- Cs2SiSb2 (Ibam, orthorhombic): r2SCANh calculated lowest direct bandgap 1.75 eV, calculated band gap with SOC 1.37 eV, ρ 4.11 g/cm³, decomposition energy (negative if stable) 30 meV atom⁻¹
- KC3ON4H (C2/c), no spin: r2SCAN calculated band-gap energy 2.77 eV
- FeNiP (P-62m, hexagonal), (11-21) slab: r2SCAN surface energy σ 1.29 J/m^2
- HgZn2Si3As6 (Pna2_1, orthorhombic), (320) slab: r2SCAN surface energy σ 0.58 J/m^2
- Bi2GeTeO8 (C2, monoclinic): HSE06 calculated band-gap energy 3.73 eV
- CrTa2Re2O15 (C2): r2SCAN+rVV10 formation energy from the elements -2.14 eV per atom
- Rb2TaNbO6 (P4mm, tetragonal): r2SCAN volume per atom 13.6 A^3/atom
- Cu4SiP8 (I41/a): HSE06 total magnetic moment per atom 0.00 μ_B/atom
- MoBO3 (R-3c, rhombohedral): r2SCAN bulk elastic modulus 197 GPa
- La2Ni2Se (P63/mmc): r2SCAN rigidity modulus 21 GPa, E 58 GPa
- Ti36Si17BiN18 (P-6m2, hexagonal): r2SCAN formation energy from the elements -1.28 eV per atom
- LaThC2 (R-3m), (02-21) surface: r2SCAN+rVV10 workfunction 2.71 eV
- Rb2NaInAs2 (Ibam, orthorhombic): HSE06 calculated lowest direct bandgap 1.40 eV, calculated band gap with SOC 1.28 eV
- K3Sr16Sm5As2S22 (Cm, monoclinic): r2SCAN+rVV10 volume per atom 27.0 A^3/atom
- Pb2ZnNi3O6 (P4/nmm, tetragonal): r2SCAN+U calculated lowest direct bandgap 1.70 eV
- WNiPd (Pmmn): r2SCAN volume per atom 13.5 A^3/atom